hybrid DFT (HSE06) gives a substitutional osmium impurity at the aluminum site in w-AlN (charge -2, spin 3/2, about C3v symmetry, nucleus: Al with 4 N at 1.82 to 1.93 Å, 2.84 Å from the atom with the most spin, mean of 3 alike) (remark: the isotropic part lacks core polarization) a ²⁷Al isotropic hyperfine coupling constant of 3.62 MHz and a b(²⁷Al) = (A∥ − A_iso)/2 of 0.66 MHz.